BiPdTe in P213, (110) surface, ending in half a plane of Te over BiPd2Te by r2SCAN+rVV10 -> outer atoms move out from slab middle (Te) 0.04 Å
Pd3PtS4 in P42/m, (121) surface, ending in S over S and Pt by r2SCAN meta-GGA -> outer atoms move out from slab middle (S) -0.09 Å